When orthorhombic ordered Ga₀.₂₅Al₀.₇₅P₀.₇₅Sb₀.₂₅ in Amm2, orthorhombic is calculated with HSE06, the highest zone-centre vibration of the computed cell is 436.5 cm⁻¹.
We ran PET-OMat-S (machine-learned potential) on V6RhSi in Pm-3 and found that its formation energy is -0.4 eV/atom.
When rhombohedral Ba₃O₉Sc₄ in R3̄m, rhombohedral is calculated with HSE06, the lattice constant a is 5.779 Å, the lattice constant c is 23.80 Å, the density is 5.325 g/cm³, the mean distance to the nearest neighbour is 2.189 Å and the mean distance from Ba to its 9 nearest neighbours is 2.890 Å.
When rhombohedral Al₂CNOSc in R3̄m, rhombohedral is calculated with TASK, the calculated smallest direct gap is 1.225 eV.